DFT results

1. substitutional N on an O site with added H near the amorphous HfO2/amorphous In2O3 interface, z = 5.5 Å into amorphous In2O3, with z = 0 at interface 1: HSE06 hybrid DFT (remark: one site in one model; includes a wider rearrangement of the stack; an unsure charge correction; the passivant doesn't stay bonded at the defect; not checked against measurements) binding energy (positive if bound) relative to interstitial H 4.9 Å into the amorphous In2O3 (Fermi level at the VBM of amorphous In2O3) 0.12 eV, binding energy (positive if bound) relative to interstitial H 4.9 Å into the amorphous In2O3 (Fermi level at mid-gap of amorphous In2O3) 0.12 eV, binding energy (positive if bound) relative to interstitial H 4.9 Å into the amorphous In2O3 (Fermi level at the CBM of amorphous In2O3) 0.12 eV